First-principles data

Crystal  System  Theory  Remark  LTC at room temperature with the defect modelled as massless and altering only the interatomic force constants [W/m-K]
4H-SiC  Mg interstitial, polytype 4H, defect charge +2, defect conc. 1E20/cm3, excl. free-carrier scattering, directional avg.  r2SCAN + T-matrix and Boltzmann transport  this method missed its lab check on dopants that give free carriers; the defect's scattering is probably a little low  302